r²SCAN+rVV10 predicts that Cs2NaRhBr6 (P-3m1, #164) has an electron density of states mass of 4.4 m_e, an effective density of conduction states at 300 K of 2.3e+20 per cm³, a distance to the next conduction band of 0.34 eV, a hole mass of 5.1 m_e, a hole density of states mass of 8.1 m_e and an effective density of valence states at 300 K of 5.8e+20 per cm³.
r²SCAN+rVV10 gives Ba4Te3Br2 (C2/m, #12) an electron density of states mass of 1.1 m_e, an effective density of conduction states at 300 K of 2.8e+19 per cm³, a distance to the next conduction band of 0.78 eV, a hole mass of 1.4 m_e, a hole density of states mass of 2.7 m_e and an effective density of valence states at 300 K of 1.1e+20 per cm³.
r2SCAN predicts that Y2CS (P63/mmc) has an electron density of states mass of 0.85 m_e, an effective density of conduction states at 300 K of 2e+19 per cm³, a distance to the next conduction band of 0.50 eV, a hole mass of 0.57 m_e, a hole density of states mass of 0.86 m_e and an effective density of valence states at 300 K of 2e+19 per cm³.
r²SCAN+rVV10 predicts that PmLuSe3 (Cmcm, #63) has an electron density of states mass of 0.61 m_e, an effective density of conduction states at 300 K of 1.2e+19 per cm³, a distance to the next conduction band of 0.74 eV, a hole mass of 0.59 m_e, a hole density of states mass of 0.71 m_e and an effective density of valence states at 300 K of 1.5e+19 per cm³.